DFT results

Nb$_{20}$Cs$_{4}$S$_{41}$ (space group R3m) by r2SCAN+rVV10 (remark: the magnetic order is undecided) → magnetic moment per atom 0.00 μB per atom
Pd$_{4}$Tc$_{3}$ (space group P6$_{3}$/m) by r²SCAN → magnetic moment per atom 0.00 μB per atom
Sr5LaAlHf3Ge2O18 (space group Cm) by r²SCAN → magnetic moment per atom 0.00 μB per atom
Ru2TaIn (space group Fm-3m) by r2SCAN+rVV10 → magnetic moment per atom 0.00 μB per atom
ordered MgTe$_{0.25}$Se$_{0.5}$S$_{0.25}$ (space group Pmm2) by r2SCAN+rVV10 → magnetic moment per atom 0.00 μB per atom
TiAlGaZnN$_{4}$ (space group Pc) by r²SCAN → magnetic moment per atom 0.00 μB per atom
Sc$_{2}$AuLi$_{2}$O$_{4}$Cl (space group R$\bar{3}$m) by r²SCAN → magnetic moment per atom 0.00 μB per atom
SnInPt$_{2}$NiHf$_{3}$Sb (space group Imm2) by GGA-PBEsol → magnetic moment per atom 0.00 μB per atom
TiOsIrGa (space group F-43m) by r²SCAN → magnetic moment per atom 0.00 μB per atom
VZn$_{4}$S$_{5}$ (space group P1) by r²SCAN → magnetic moment per atom 0.00 μB per atom
GaCu$_{2}$Ba (space group R$\bar{3}$m) by GGA-PBEsol → magnetic moment per atom 0.00 μB per atom
AlCoGe$_{2}$Te$_{6}$ (space group R3) by r2SCAN+rVV10 → magnetic moment per atom 0.00 μB per atom
MoNbCuO$_{6}$ (space group P2$_{1}$) by r²SCAN → magnetic moment per atom 0.00 μB per atom
BiEuSr$_{2}$O$_{6}$ (space group P2$_{1}$/c) by r²SCAN (remark: the magnetic order is undecided) → magnetic moment per atom 0.60 μB per atom
Fe$_{2}$HfSi$_{2}$ (space group I4/mmm) by r²SCAN → magnetic moment per atom 0.00 μB per atom
Pt$_{2}$K$_{5}$H$_{2}$S$_{4}$O$_{12}$Cl$_{4}$F (space group Cm) by r²SCAN → magnetic moment per atom 0.00 μB per atom
β-chromium(III) arsenate by r²SCAN → magnetic moment per atom 0.00 μB per atom
Nb$_{7}$Ag$_{2}$O$_{19}$ (space group C2) by r²SCAN (remark: the magnetic order is undecided) → magnetic moment per atom 0.00 μB per atom
ordered Hf$_{0.25}$Zr$_{0.75}$C (space group P$\bar{6}$m2) by r²SCAN → magnetic moment per atom 0.00 μB per atom
ZnNi$_{4}$B$_{4}$ (space group Immm) by r²SCAN → magnetic moment per atom 0.00 μB per atom
Al$_{2}$Fe$_{4}$WTi (space group P4/mmm) by r2SCANh → magnetic moment per atom 0.00 μB per atom
Sn$_{2}$Nb$_{3}$B$_{4}$ (space group Cmmm) by r²SCAN → magnetic moment per atom 0.00 μB per atom
Sr15Cu32ScO31N (space group Pmm2) by B3LYP → magnetic moment per atom 0.00 μB per atom
BOI (space group Pnma) by rev-vdW-DF2 → magnetic moment per atom 0.00 μB per atom
β-alumina-type Ga$_{11}$KO$_{17}$ by r²SCAN → magnetic moment per atom 0.00 μB per atom
V$_{2}$CoO$_{4}$ (space group I4$_{1}$/amd) by r2SCAN+U → magnetic moment per atom 0.14 μB per atom; vs observed: V2CoO4 (spinel, Fd-3m): saturation moment per atom = 0.19 μB (4.2 K)
Ga$_{4}$Ca (space group C2/m) by r²SCAN → magnetic moment per atom 0.00 μB per atom
ScPd$_{2}$Te$_{4}$ (space group P$\bar{3}$m1) by r2SCAN+rVV10 → magnetic moment per atom 0.00 μB per atom
W$_{2}$TaB$_{2}$ (space group P4/mbm) by r²SCAN → magnetic moment per atom 0.00 μB per atom
HfTaSi (space group I4/mmm) by r²SCAN → magnetic moment per atom 0.00 μB per atom
Ni$_{3}$Sb (space group Cmcm) by r²SCAN (remark: the magnetic order is undecided) → magnetic moment per atom 0.19 μB per atom
Na3Al5Se8 (space group P422) by r²SCAN → magnetic moment per atom 0.00 μB per atom